Calculated properties

Task: estimate the r2SCAN+rVV10 with HSE06 band edges result for a film of Pnma ZrPtGe(100) on R-3m NaTmS2(10-14) (remark: this method failed a lab check: a barrier's change between two metals on one substrate; 4f levels left out).
Answer: n-type Schottky barrier 0.17 eV and p-type Schottky barrier 3.00 eV

Task: estimate the r2SCAN with HSE06 band edges result for the NbSi2/BP(110) interface (remark: this method failed a lab check: a barrier's change between two contacts on one III–V crystal; this method failed a lab check: a barrier's change between two nitrides or other such compounds on Si or Ge).
Answer: n-type Schottky barrier 1.33 eV and p-type Schottky barrier 0.62 eV

Task: estimate the r2SCAN+rVV10 with HSE06 band edges result for the Be(0001)/rock salt-structured KBr(001) interface.
Answer: n-type Schottky barrier 3.90 eV

Task: estimate the r2SCAN with HSE06 band edges result for the CaAu5/ZnSe(001) interface (remark: this method failed its lab check).
Answer: n-type Schottky barrier 0.40 eV and p-type Schottky barrier 1.89 eV

Task: estimate the r2SCAN with HSE06 band edges result for the Pt3Zn/ZnO(000-1) interface (remark: this method failed its lab check).
Answer: n-type Schottky barrier 0.32 eV and p-type Schottky barrier 2.18 eV

Q: What does r2SCAN+rVV10 with HSE06 band edges give for the Pd(001)/spinel-structured ZnAl2O4(001) interface?
A: The n-type Schottky barrier is 3.13 eV.

Task: estimate the r2SCAN+rVV10 with HSE06 band edges result for a film of P63/mmc MnSb(10-11) on P-3m1 CaZn2P2(0001) (remark: this method failed a lab check: a barrier's change between two metals on one substrate).
Answer: n-type Schottky barrier 0.80 eV and p-type Schottky barrier 0.70 eV

Task: estimate the r2SCAN+rVV10 with HSE06 band edges result for a film of P-31m Ta2N(10-10) on Immm Na2PtO2(011) (remark: this method failed a lab check: a barrier's change between two metals on one substrate).
Answer: n-type Schottky barrier 0.84 eV and p-type Schottky barrier 2.35 eV

Task: estimate the r2SCAN+rVV10 with HSE06 band edges result for a film of Fd-3m MgCu2(111) on Cmc21 Ge2ON2(110) (remark: this method failed a lab check: a barrier's change between two metals on one substrate).
Answer: n-type Schottky barrier 0.61 eV and p-type Schottky barrier 3.85 eV

Q: What does r2SCAN+rVV10 with HSE06 band edges give for a film of Pbcn V2C(111) on P2/c LuTaO4(11-1) (remark: this method failed a lab check: a barrier's change between two metals on one substrate)?
A: The n-type Schottky barrier is 1.22 eV and the p-type Schottky barrier is 4.49 eV.

Q: What does r2SCAN with HSE06 band edges give for the Pt2Ge/Ge(111) interface?
A: The n-type Schottky barrier is 0.73 eV and the p-type Schottky barrier is -0.08 eV.

Q: What does r2SCAN+rVV10 with HSE06 band edges give for a film of Pnma Ni2Si(101) on F-43m GaP(110) (remark: this method failed a lab check: a barrier's change between two metals on one substrate)?
A: The n-type Schottky barrier is 1.21 eV and the p-type Schottky barrier is 1.00 eV.

Q: What does r2SCAN+rVV10 with HSE06 band edges give for a film of Pnma NiGe(101) on Pnma BaCl2(001) (remark: this method failed a lab check: a barrier's change between two metals on one substrate)?
A: The n-type Schottky barrier is 2.24 eV and the p-type Schottky barrier is 4.01 eV.

Task: estimate the r2SCAN with HSE06 band edges result for the NiSb2/3C-SiC(110) interface (remark: this method failed its lab check).
Answer: n-type Schottky barrier 0.64 eV and p-type Schottky barrier 1.58 eV

Q: What does r2SCAN+rVV10 with HSE06 band edges give for the Pb(111)/scheelite-structured HfGeO4(112) interface?
A: The n-type Schottky barrier is 3.00 eV.

Q: What does r2SCAN with hybrid band edges give for a-Al0.7Ca0.3O1.35/4H-SiC (remark: a learned potential made the glass; this method failed a lab check: barrier for electrons)?
A: The conduction band offset (insulator minus the semiconductor) is 0.902 eV.

Task: estimate the r2SCAN+rVV10 with HSE06 band edges result for a film of P63/mcm Ti5Si3(0001) on Pmn21 AgCu2PS4(010) (remark: this method failed a lab check: a barrier's change between two metals on one substrate).
Answer: n-type Schottky barrier 1.82 eV and p-type Schottky barrier 0.68 eV

Task: estimate the r2SCAN+rVV10 with HSE06 band edges result for Pm-3n Nb3Te(100) on I4/mmm Ca4Sb2O(001) (remark: this method failed a lab check: a barrier's change between two metals on one substrate).
Answer: n-type Schottky barrier 0.45 eV and p-type Schottky barrier 0.92 eV

Q: What does r2SCAN with HSE06 band edges give for ScCu2Ga on AlSb(110) (remark: this method failed its lab check)?
A: The n-type Schottky barrier is 0.46 eV and the p-type Schottky barrier is 1.11 eV.

Task: estimate the r2SCAN+rVV10 with HSE06 band edges result for a W(111) contact to single-layer SnS (remark: the sheet didn't stay whole; this method failed a lab check: a barrier's change between two contacts, against spectra).
Answer: n-type Schottky barrier 0.75 eV and p-type Schottky barrier 1.388 eV

Task: estimate the r2SCAN with HSE06 band edges result for the BaSi/Si(100) interface, with Sb segregation (remark: this method failed its lab check).
Answer: n-type Schottky barrier 0.43 eV and p-type Schottky barrier 0.69 eV

Task: estimate the r2SCAN with HSE06 band edges result for the Os/AlGaSb2(001) interface (remark: this method failed a lab check: a barrier's change between two contacts on one III–V crystal; this method failed a lab check: a barrier's change between two nitrides or other such compounds on Si or Ge).
Answer: n-type Schottky barrier 0.49 eV and p-type Schottky barrier 0.36 eV

Task: estimate the r2SCAN+rVV10 with HSE06 band edges result for the Ta(110)/Sr-terminated orthorhombic perovskite-structured SrZrO3(010) interface.
Answer: n-type Schottky barrier 0.77 eV

Q: What does r2SCAN with hybrid band edges give for a-ZrO2/single-layer WSe2 (remark: a learned potential made the glass; this method failed its lab check)?
A: The conduction band offset (insulator minus the semiconductor) is 1.111 eV and the valence band offset (barrier for holes from the semiconductor into the insulator) is 2.574 eV.